Computed values

Within DFT-PBEsol, InGa4As4Sb (space group R3m) is found to have a lowest q = 0 optical phonon frequency ν_opt (minus sign if imaginary) of 34.50 cm-1.